| compound | symmetry | method | calculated least direct gap with spin-orbit coupling [eV] |
|---|---|---|---|
| RbKUS4 | Cmcm | r2SCAN+rVV10 | 0.29 |
| KSbBr6 | P4_2/m, #84 | r2SCAN+rVV10 | 1.32 |
| NaAuI6 | P-1 | r2SCAN+rVV10 | 1.08 |
| Sr2CuO2I | R-3m, #166 | r²SCAN | 2.76 |
| Cs2Hg2PdCl8 | C2/m, #12 | r2SCAN+rVV10 | 2.00 |
| Au(SeO3)Br | P-1, #2 | r2SCAN+rVV10 | 1.36 |
| NaTlZnF6 | P-31c, #163 | r²SCAN | 3.31 |
| C11H8BrHgI2N3O | C2/m, #12 | r2SCAN+rVV10 | 2.17 |
| Ba2YBiO6 | R-3, #148 | r²SCAN | 2.79 |
| Ca3YbN2I2 | P3m1, #156 | r²SCAN | 0.09 |
| KHgBr2Cl | P2_1/m, #11 | r2SCAN+rVV10 | 2.81 |
| BaLuAgTeS2 | P21/m | r2SCAN+rVV10 | 0.19 |
| iodine dioxide (IO2) | P2_1/c, #14 | r2SCAN+rVV10 | 2.13 |
| Zn2TeF8 | C2/m, #12 | r²SCAN | 3.43 |
| ordered Rb1.5K0.5ZnSn | Pm, #6 | r²SCAN | 0.75 |
| CsKPtS2 | Imm2, #44 | r2SCAN+rVV10 | 2.06 |